DFT results

Formula & Symmetry & Case & Functional & Remark & Result \\
\hline
aluminum- and yttrium-doped Pca2_1 ZrO₂ with the two dopants on 3.12% and 3.12% of the cation sites respectively and 1.56% of the O sites vacant for charge compensation & - & stress-free, one quasi-random Zr30AlYO63 cell, single domain, axis 1 the long one and 3 along the polarization as counted from fluorite & hybrid DFT (HSE06) & not checked against measurements & elastic modulus C11 304 GPa; elastic modulus C22 388 GPa; elastic modulus C33 388 GPa; elastic modulus C23 129 GPa; elastic modulus C13 89 GPa; elastic modulus C12 120 GPa \\
α-cristobalite SiO₂(101) surface with 2.4 OSi(CH3)3 and 2.4 OH groups per nm² & - & Cl atom (bonded to Al) of intact adsorbed AlMe2Cl, coverage 0.61 per nm² & r²SCAN ΔSCF on r²SCAN+rVV10 geometries & its lab check passed, but had no case like this; one of several forms of this termination & Cl 2p3/2 core-level binding energy (CLBE, from the surface's pre-adsorption vacuum level, aligned to one measured peak) 203.25 eV \\
ZrN & Fm-3m & Pt migration by the vacancy mechanism, on N's site, paired with a vacancy of N & RPBE on r²SCAN geometries & the same calculation in r2SCAN missed its lab check & diffusion activation energy at constant vacancy concentration 3.12 eV \\
amorphous Al2O3 with 7.2 OH per nm² & - & reaction C2H5S* + H2 → EtSH + H* at a full inhibitor layer of ethanethiol (bound by EtSH + OH* → C2H5S* + H2O; 4.5 per nm²), 1.11 nm² cell, gas at 10 Pa & transition-state theory on rev-vdW-DF2//r²SCAN+rVV10 & r2SCAN+rVV10 missed its lab check on layers' densities and losses; an approximate top, which may be no true saddle; one patch of a glass that a learned potential made; the slab has a lower form & Arrhenius activation energy Ea with the adsorbed state as initial state, T = 250 °C 1.43 eV; log10 k_fwd (k_fwd in s⁻¹, adsorbed reactant) at 250 °C -3.9; log kb (base 10, backward reaction, s⁻¹) at 250 °C 4.7; log10 γ (γ = reaction probability per collision) at 250 °C -17.0 \\
gas-phase dissociative ionisation to a cation made up of loosely bound fragments (GeH₂(CO) + e⁻ → GeH₂⁺ + CO + 2e⁻) & - & - & B2GP-PLYP-D3(BJ)//ωB97X-D3(BJ) & not checked against measurements & 0 K thermochemical threshold energy 9.47 eV \\
3C-GaP & - & Co incorporated on the Ga sublattice, with the pure elements as reservoirs & r²SCAN with HSE06 band edges & not checked against measurements & formation energy for EF in the middle of the band gap 1.05 eV; most stable charge state with the Fermi level at midgap -1 e \\
amorphous In-Ga-Zn-O (In:Ga:Zn = 2:2:1) & - & O atom (neighbours Ga at 1.85 Å (which has 4 O), Ga at 1.85 Å (4 O), In at 2.15 Å (5 O)), defect-free, quenched sample 4, 1 eV broadening, energy scale calibrated to ZnO's measured peak & LAK with a full core hole on r²SCAN geometries & such values missed their lab check; a learned potential made the glass & onset energy of the oxygen K-edge NEXAFS spectrum at the 0.25 Mb level 532.43 eV; centroid energy of the O K-edge absorption spectrum between 528 and 548 eV 538.71 eV; O K-edge XAS peak position (1st of 3 peaks) 534.1 eV; absorption peak position E_peak at the O K edge (peak 2 of 3) 539.9 eV; photon energy at the 3rd of 3 O K-edge absorption maxima 546.6 eV \\
a 6-atom Cu cluster on bare θ-TaN(0001), ending in Ta & - & unreacted with the surface & DFT (PBEsol) & the same calculation in r2SCAN+rVV10 missed its lab check; a larger cell may hold a lower, longer shape & energy of the heaped or upright form less the flat-lying form 1.35 eV \\
MgO & Fm-3m & N on O's site, charge +2, spin 1/2, about C2v symmetry, nucleus: Mg with 5 O at 2.01 to 2.11 Å and 1 N at 2.33 Å, 2.33 Å from the atom with the most spin, mean of 2 alike & r²SCAN on HSE06 geometries & this charge is never the stable one & magnesium-25 quadrupole coupling constant eQV_zz/h 5.10 MHz; site spin magnetisation (Voronoi-cell integration) 0.020 electrons \\
mono-Cl-terminated Si(100)-(2×1) (one Cl bonded to each dimer atom) & - & etch step Cl2(g) → Cl (held as an anion, near the surface but with no covalent bond to it) + Cl (on a further Si and a further Si), with the surface's Si-Si parted (the first reaction of Cl2 near the Si-Si back bond of (*Si)SiCl3; once the site has reacted with 2 Cl2; Ge in place of one of the site's Si neighbours), 1.18 nm² cell & rev-vdW-DF2//r²SCAN+rVV10 & not checked against measurements; includes the strain of a crowded layer & adsorption energy E_ads prior to reaction, with negative values for exothermic adsorption -0.18 eV; reaction energy referenced to the separated reactants 0.45 eV \\
a-InGaZnO₄ model prepared by cooling at 270 K/ps & - & O atom (bonded to 1 In and 3 Ga; 3.68 Å from the defect) at an O vacancy holding one H (charge -1; as H on metal; the missing O was bonded to 1 In, 1 Ga and 1 Zn; nearest metals Zn at 1.5 Å, Ga at 2.0 Å, In at 2.8 Å, In at 3.2 Å and Ga at 3.3 Å) & HSE06 on r²SCAN geometries & such values missed their lab check; a learned potential made the glass; it may ionize in a larger cell; metals trap two of the electrons, and in HSE06 such forms are almost never as stable as charge +1 & ¹⁷O quadrupole coupling constant (C_Q) 2.11 MHz \\
gaseous Mo(CO)(PF3)⁺ & - & sextet, cation of: carbonyl(trifluorophosphine)molybdenum & r²SCAN-D4//ωB97X-D3(BJ) & a ground state's spin is unsure & electronic spin-state splitting E_quartet − E_sextet 0.01 eV \\
amorphous SiO2 between Mo(110) electrodes with 1.8 more O per nm² & - & Si atom (bonded to 4 O at 1.60 to 1.62 Å; 5.2 Å into the amorphous SiO2 from the electrode's outer plane) in a stack & DFT (r2SCAN) & one small model of the interface; the stack has a lower, rebuilt form & Si Bader charge (ground state) 3.37 e; on-site electron population difference, core-hole state minus ground state, in bands within ~1 eV of EF 0.00 \\
Ge(100)-(2×1) with 0.5 ML OH and 0.5 ML H (one of each on every dimer, OH all on one side of the row) & - & band of the Ge-O stretch of OH bonded to Ge (3 modes per cell) at the reacting site before the step O-H* + SiMe3(NMe2) → O-SiMe3* + HNMe2, 1.3 nm² cell & DFT (PBEsol) & not checked against measurements; rough, from few k-points & in-plane infrared intensity Ix + Iy per cell 120 km/mol \\
one Re atom on free-standing pristine monolayer 1H-MoSe2 & - & - & r²SCAN+rVV10 & not checked against measurements; a trap on the path costs more to leave & through-plane migration barrier across the sheet from the landing site 0.05 eV \\
combined attack of HF and H₃O⁺ on a Si(OSiH₃)(OH)₂-OSiH₃ cluster representing SiO₂ with Si–O bond rupture in aqueous medium & - & 3 further explicit waters, etchant at 1 mol/L, its parts already together, associative path & ωB97M-V/SMD//B3LYP-D4 & this method missed its lab check & relative electronic energy of the pre-reactive complex (separated reactants set to zero) -38.0 kJ mol⁻¹; electronic energy ΔE of transition state 1 (3 hydrogen transfers and Si–F bond formation) referenced to the free reactants -13.4 kJ mol⁻¹; electronic energy of the first intermediate (adduct) relative to the separated reactants -61.7 kJ mol⁻¹; electronic energy ΔE of the second TS (transfer of H) measured from the separated reactants -21.2 kJ mol⁻¹; electronic energy change on forming the second intermediate (an adduct) from the isolated reactants -37.8 kJ mol⁻¹; electronic energy ΔE of the third TS (transfer of H) measured from the isolated reactants -29.6 kJ mol⁻¹ \\